PET-OMat-S (machine-learned potential) gives KTlGeCl6 [F-43m] (remark: without LO-TO splitting) a highest Γ-point phonon frequency of 292 cm^-1.

DFT (r2SCAN) gives Ti2RuAl [Immm] a ρ(300 K) of 35.2 μΩ cm.

DFT (PBEsol) predicts that Cu2TlAlSe2S2 [P1] has a G_Hill of 25.24 GPa, a Hill-averaged Young's modulus of 67.56 GPa, a highest Γ-point phonon frequency of the simulation cell of 406.3 cm^-1, a ΔH_mix relative to Cu2TlAlSe4 (I-4) and Cu2TlAlS4 (I-4) of 1.498 meV/atom, a ν (Hill average) of 0.338 and a polycrystalline longitudinal sound velocity of 4.284 km s⁻¹.

rVV10 predicts that Cu2Bi2O2SSe [P4mm] (+2.4% uniaxial strain along [001]) has a strain energy Es of 1.912 meV/atom and an axial stress under uniaxial loading (tensile positive) of 1.472 GPa.

PBEsol+D3 predicts that In3Al2GaSb6 [P31m] (remark: doubtful: it includes the strain energy of another functional's geometry) has a ΔH_mix relative to InGaSb2 (P3m1) and InAlSb2 (P3m1) of 1.503 meV/atom.

PET-OMAD-S+D3(BJ) (machine-learned potential) predicts that Ga6P2As3Sb [P-4m2] has a lowest optical phonon frequency at Γ (imaginary shown as negative) of 45.51 cm^-1.

DFT (r2SCAN) predicts that Ba3Zr2PbO9 [P-3m1] (-0.75% biaxial strain in the (0001) plane) has a lowest optical phonon frequency at Γ (imaginary shown as negative) of 77.59 cm^-1, an average electronic part of the relative permittivity of 4.612, a directionally averaged long-wavelength refractive index of 2.148 and a ne − no of 0.007.

EAM (force field) gives PtAl7 [Fm-3m] a G_Hill of 43.31 GPa, a Hill-averaged Young's modulus of 113.8 GPa, a C11 of 147.1 GPa, a C12 of 79.82 GPa, a C44 of 51.27 GPa and a ν (Hill average) of 0.314.

DFT (PBEsol) predicts that Zn7S2Se3Te2 [R3m] has a volume of 23.0 A^3/atom.

DFT (PBEsol) predicts that BeMg2O3 [Imm2] (remark: without LO-TO splitting) has a highest Γ-point phonon frequency of 721 cm^-1.

HISS gives alpha′-Ag3In [Pm-3m] a lowest optical phonon frequency at Γ (imaginary shown as negative) of 94.98 cm^-1.

DFT (PBEsol) predicts that BeZn4SeTe4 [R3m] has a C13 of 30.96 GPa, a C33 of 104.9 GPa, a C44 of 23.73 GPa, a ν (Hill average) of 0.287, a polycrystalline longitudinal sound velocity of 4.026 km s⁻¹ and a transverse wave speed cT in a polycrystalline solid of 2.200 km s⁻¹.

DFT (PBEsol) predicts that In2GaN3 [P-3m1] (+2% biaxial strain in the (0001) plane) has an a-axis length of 3.253 Å, a cell length c of 7.765 Å, a calculated density of 7.966 g/cm3, an average nearest-neighbor distance ⟨dNN⟩ of 2.259 Å, a minimum first-shell distance around N of 2.204 Å and a distance from nitrogen to the furthest atom in its first coordination sphere of 2.330 Å.

BEEF-vdW predicts that CuAu2AgIn [P3m1] has a DOS within ~0.2 eV of EF of 0.310 states/eV per atom.

r²SCAN+D3(BJ)-ATM gives SrCu2SiS4 [I-42m] (+3.6% (001) biaxial strain, out-of-plane dimension fixed) a lowest optical phonon frequency at Γ (imaginary shown as negative) of 26.81 cm^-1, an average electronic part of the relative permittivity of 6.163 and a directionally averaged long-wavelength refractive index of 2.482.

DFT (r2SCAN) gives TiW2 [Fd-3m] a ρ(300 K) of 11.4 μΩ cm.